At the HSE level, a complex of Cl substituting for O and Al substituting for Zr (Cl_O–Al_Zr) in baddeleyite (ZrO2) (charge -1, spin 1/2, on the O site with 3 Zr at a mean 2.09 Å, about C1 symmetry, nucleus: Zr with 7 O at 2.07 to 2.27 Å, 3.19 Å from the atom with the most spin) (remark: hardly checked against measurements for such a metal; the orbital term is left out, and may be large; the isotropic part lacks core polarization) shows a ⁹¹Zr dipolar hyperfine term T (A∥ = a_iso + 2T) of -6.98 MHz.